Computed values

- clean (110) facet of Mo, MoO2Cl2 adsorbed on a full inhibitor layer of 1-hexyne (bound by BuCCH → C6H9* + ½ H2; 5.9 per nm²), 1.54 nm² surface unit cell, gas-phase pressure of 10 Pa: transition-state theory on r2SCAN+rVV10 (remark: not checked against measurements; with estimated vibrations) base-10 logarithm of the equilibrium fractional coverage of the intact adsorbate at 400 °C, without reactions -9.9
- methyl-functionalized amorphous SiO$_{2}$ (model of SiOCH) with 2.8 Si-CH$_{3}$/nm² and 1.4 OH/nm², PH3 adsorbed, 1.45 nm² surface unit cell, gas-phase pressure of 10 Pa: transition-state theory on HSE06-D3(BJ)//r2SCAN+rVV10 (remark: not checked against measurements; one patch of a glass that a learned potential made; the slab may have a lower form) base-10 logarithm of the equilibrium fractional coverage of the intact adsorbate at 250 °C, without reactions -6.1
- bare C54-TiSi2(001), tricarbonyl(trimethylenemethane)ruthenium adsorbed on a full inhibitor layer of (dimethylamino)trimethylsilane (bound by SiMe3(NMe2) → SiC3H9* + C2H6N*; 1.3 per nm²), less one molecule per cell,, 1.57 nm² cell, gas at 10 Pa: transition-state theory on optB88-vdW//r2SCAN+rVV10 (remark: not checked against measurements; the adsorbed molecule has taken so much charge that it has all but reacted; the slab has a lower form; with estimated vibrations) base-10 logarithm of the equilibrium fractional coverage of the intact adsorbate at 250 °C, without reactions 0.0
- clean (111) facet of Cu, tricarbonyl(2,3-dimethylbutadiene)ruthenium adsorbed on a full inhibitor layer of butanethiol (bound by BuSH → C4H9S* + ½ H2; 6.1 per nm²), less one molecule per cell,, 1.48 nm² surface unit cell, gas-phase pressure of 10 Pa: transition-state theory on optB88-vdW//r2SCAN+rVV10 (remark: not checked against measurements; with estimated vibrations) base-10 logarithm of the equilibrium fractional coverage of the intact adsorbate at 250 °C, without reactions -7.6
- Cu$_{2}$O(100) with 5.6×10¹⁴ cm⁻² bridging OH (copper native oxide model), MoCl5 adsorbed on a full inhibitor layer of bis(dimethylamino)dimethylsilane (bound by SiMe2(NMe2)2 + H* → SiC4H12N* + C2H7N; 1.4 per nm²), less one molecule per cell,, 1.43 nm² surface unit cell, gas-phase pressure of 10 Pa: transition-state theory on rev-vdW-DF2//r2SCAN+rVV10 (remark: not checked against measurements; with estimated vibrations) base-10 logarithm of the equilibrium fractional coverage of the intact adsorbate at 400 °C, without reactions 0.0
- ruthenium (0001) surface with an ordered (2×2) oxygen adlayer in hcp hollows at 1/4 monolayer coverage, MoO2Cl2 adsorbed, 1.01 nm² surface unit cell, gas-phase pressure of 10 Pa: transition-state theory on rev-vdW-DF2//r2SCAN+rVV10 (remark: not checked against measurements) base-10 logarithm of the equilibrium fractional coverage of the intact adsorbate at 250 °C, without reactions 0.0
- hydroxylated m-ZrO$_{2}$($\bar{1}$11) surface (4.5 bridging OH/nm²), bis(ethylcyclopentadienyl)ruthenium adsorbed on a full inhibitor layer of (dimethylamino)trimethylsilane (bound by SiMe3(NMe2) + H* → SiC3H9* + C2H7N; 3.0 per nm²), less one molecule per cell,, 1.33 nm² surface unit cell, gas-phase pressure of 10 Pa: transition-state theory on rev-vdW-DF2//r2SCAN+rVV10 (remark: not checked against measurements; with estimated vibrations) base-10 logarithm of the equilibrium fractional coverage of the intact adsorbate at 250 °C, without reactions -7.5
- a-Al$_{2}$O$_{3}$ with a surface OH coverage of 7.2 per nm², dicarbonyl(methylcyclopentadienyl)(nitrosyl)molybdenum adsorbed on a full inhibitor layer of acetylacetone (enol) (bound by Hacac + OH* → C5H7O2* + H2O; 3.6 per nm²), 1.11 nm² surface unit cell, gas-phase pressure of 10 Pa: transition-state theory on rev-vdW-DF2//r2SCAN+rVV10 (remark: not checked against measurements; one patch of a glass that a learned potential made; the slab has a lower form; with estimated vibrations) base-10 logarithm of the equilibrium fractional coverage of the intact adsorbate at 250 °C, without reactions -9.6
- a-Si$_{3}$N$_{4}$ with an areal density of 4.3 per nm² for NH$_{2}$ and 4.3 per nm² for NH, HfCl4 adsorbed on a full inhibitor layer of benzenethiol (bound by PhSH + NH2* → C6H5S* + NH3; 3.4 per nm²), 1.16 nm² surface unit cell, gas-phase pressure of 10 Pa: transition-state theory on ωB97M-V//r2SCAN+rVV10 (remark: not checked against measurements; one patch of a glass that a learned potential made; the slab has a lower form; with estimated vibrations) base-10 logarithm of the equilibrium fractional coverage of the intact adsorbate at 250 °C, without reactions -8.2
- bare TiN(100), bis(ethylcyclopentadienyl)ruthenium adsorbed on a full inhibitor layer of CF3COOH (bound by CF3COOH → C2O2F3* + ½ H2; 5.6 per nm²), less one molecule per cell,, 1.78 nm² cell, gas at 10 Pa: transition-state theory on optB88-vdW//r2SCAN+rVV10 (remark: not checked against measurements; with estimated vibrations) base-10 logarithm of the equilibrium fractional coverage of the intact adsorbate at 250 °C, without reactions -6.6
- Co native oxide surface model: wurtzite CoO(0001), 5.7 OH/nm², all bridging, tricarbonyl(trimethylenemethane)ruthenium adsorbed on a full inhibitor layer of acetylacetone (enol) (bound by Hacac + OH* → C5H7O2* + H2O; 2.8 per nm²), 1.40 nm² surface unit cell, gas-phase pressure of 10 Pa: transition-state theory on optB88-vdW//r2SCAN+rVV10 (remark: not checked against measurements; this method nearly closes the oxide's gap; with estimated vibrations) base-10 logarithm of the equilibrium fractional coverage of the intact adsorbate at 250 °C, without reactions -7.2
- adsorbate-free amorphous HfO$_{2}$, MoCl5 adsorbed on a full inhibitor layer of butanethiol (bound by BuSH → C4H9S* + H*; 0.8 per nm²), 1.19 nm² surface unit cell, gas-phase pressure of 10 Pa: transition-state theory on r2SCAN+rVV10 (remark: not checked against measurements; one patch of a glass that a learned potential made; with estimated vibrations) base-10 logarithm of the equilibrium fractional coverage of the intact adsorbate at 400 °C, without reactions 0.0
- bare Co(0001), bis(ethylcyclopentadienyl)ruthenium adsorbed on a full inhibitor layer of acetic acid (bound by AcOH → C2H3O2* + ½ H2; 6.8 per nm²), 1.47 nm² cell, gas at 10 Pa: transition-state theory on r2SCAN+rVV10 (remark: not checked against measurements; with estimated vibrations) base-10 logarithm of the equilibrium fractional coverage of the intact adsorbate at 250 °C, without reactions -10.4
- clean (110) facet of W, bis(cyclopentadienyl)dimethylhafnium adsorbed on a full inhibitor layer of acetylacetone (enol) (bound by Hacac → C5H7O2* + ½ H2; 2.7 per nm²), less one molecule per cell,, 1.48 nm² surface unit cell, gas-phase pressure of 10 Pa: transition-state theory on optB88-vdW//r2SCAN+rVV10 (remark: not checked against measurements; with estimated vibrations) base-10 logarithm of the equilibrium fractional coverage of the intact adsorbate at 250 °C, without reactions -0.2